DFT results

substitutional Ta on Al sites at the Σ3 (112)[1-10] STGB in CsCl-structured NiAl, boundary loaded with 1.24 solute atoms per nm² by r2SCAN meta-GGA → nearest-neighbor Ta-Ni distance (shortest) 2.47 Å, nearest-neighbor Ta-Al distance (shortest) 2.87 Å, dilation normal to the GB plane relative to the clean GB 0.03 Å